DFT results

With r2SCAN meta-GGA, we obtain for Ag₂ScSr [P4/mmm, #123] a reflectance trough wavelength of 620 nm and a R at the reflectance dip of 43 %.
With r2SCAN meta-GGA, we obtain for Mn6NiPdN2 [P4/mmm] a ⟨q_Bader⟩(Mn) of 0.85 e, a ⟨q_Bader⟩(Ni) of -0.73 e, a ⟨q_Bader⟩(Pd) of -1.07 e and a ⟨q_Bader⟩(N) of -1.65 e.
With r2SCAN meta-GGA, we obtain for Pd₂O₃ [Cmmm, #65] a ⟨q_Bader⟩(Pd) of 1.25 e and a ⟨q_Bader⟩(O) of -0.84 e.
Calculations on VSbF₁₀ [P1̄, #2] with r2SCAN+rVV10 yield a pressure coefficient of the band gap dE_g/dP of 77.1 meV/GPa, a calculated bandgap volume deformation potential αV of -1.07 eV, a calculated aV (lowest direct gap) of -1.05 eV and a bulk modulus −V(∂P/∂V) of 13.9 GPa.
Calculations on C₄H₁₄Br₂N₂O [C2/c, #15] with r2SCAN+rVV10 yield an electron effective mass mn* (density of states) of 0.75 m₀, an effective density of states in the conduction band at 300 K of 1.6e+19 cm^-3, an energy offset of the second conduction band from the first of 0.29 eV, a hole mass of 4.3 m₀, a valence-band density-of-states effective mass of 8.3 m₀ and a NV (300 K) of 5.9e+20 cm^-3.
Calculations on PrYNBr3 [C2/m] with r2SCAN+rVV10 yield an electron mass parallel to the b-axis of 0.94 m₀, an electron effective mass at 9° from the a axis of 1.4 m₀ and an electron effective mass in a direction tilted 9 degrees from the perpendicular to the ab plane of 4.3 m₀.
With r2SCAN meta-GGA, we obtain for K2Ca(SO4)2·H2O [P21/m] a K 3p PDOS per atom integrated over occupied states of 6.0, a centre of gravity of the occupied K 3p states with respect to the top of the valence band of -11.04 eV, a H 1s PDOS per atom integrated over occupied states of 0.4, a centre of gravity of the occupied H 1s states with respect to the top of the valence band of -6.80 eV, a S 3p PDOS per atom integrated over occupied states of 1.2 and a centre of gravity of the occupied S 3p states with respect to the top of the valence band of -5.75 eV.
Calculations on Ni12Cu2Si7 [P-6] with r2SCAN meta-GGA yield a plasma energy of 4.23 eV, an rms Fermi velocity ⟨v_F²⟩^(1/2) of 4.79 ×10⁵ m/s, an electrical resistivity times electron MFP of 13.9 ×10⁻¹⁶ Ω m², a minimum unscreened plasma frequency of 3.93 eV, a highest plasma frequency ωp in any direction of 4.77 eV and a ρλ product along the best axis of 9.81 ×10⁻¹⁶ Ω m².
Calculations on lithium formate monohydrate (CH₃LiO₃) with r2SCAN+rVV10 yield a shear modulus G of 8.9 GPa, an E of 23.9 GPa, a transverse contraction ratio of 0.34, a ρ of 1.59 g/cm^3, a bulk modulus −V(∂P/∂V) of 21.5 GPa and a universal anisotropy factor AU of 2.0.
With HSE06 hybrid DFT, we obtain for CuCe₂KS₅ [I4/mcm, #140] a calculated VBM–CBM gap of 0.92 eV.
Calculations on In₂La₄C [I4₁/amd, #141] with r2SCAN meta-GGA yield a CIE 1976 lightness of 80, a CIELAB a* of 0.00, a b* of 5 and a chroma (C*ab) of 5.
With r2SCAN meta-GGA, we obtain for In₇CuBa₂ [P4̄m2, #115] a ⟨q_Bader⟩(Ba) of 1.25 e, a ⟨q_Bader⟩(Cu) of -0.37 e and a ⟨q_Bader⟩(In) of -0.30 e.
With r2SCAN+U, we obtain for MnV2O4 [I41/a] an opposite-spin valence band edge below the VBM of 0.77 eV and a spin splitting between the conduction band edges of 0.38 eV.
Calculations on MnSc₆As₂ [P6̄2m, #189] with r2SCAN meta-GGA yield a local magnetic moment on Mn of -3.28 μ_B.
With r2SCAN meta-GGA, we obtain for AlCoRh₂ [P4/mmm, #123] an Al-site Vzz of -0.35 ×10²¹ V/m², an asymmetry parameter of the electric field gradient at Al of 0.00, an absolute value of the nuclear quadrupole coupling constant of aluminum of 1.22 MHz and a highest Al NQR frequency of 0.367 MHz.
With r2SCAN + spin-orbit coupling, we obtain for Cs3ScSb2 [Ibam] a spin splitting ΔEVB of 0.00 meV, a valence-band spin-splitting coefficient α of 0.00 eV Å, an energy separation of the spin-split conduction bands of 0.00 meV and a coefficient α of the linear-in-k spin splitting in the conduction band of 0.00 eV Å.